DFT results

post-perovskite calcium stannate / r²SCAN / crystallographic density D_x 5.64 g/cm^3 / ΔE vs. competing phases 33 meV/atom / cohesive energy (E_coh) 5.24 eV per atom; vs measured: CaSnO3 (perovskite type, Pnma): density = 5.572 g/cm³ (X-ray cell volume)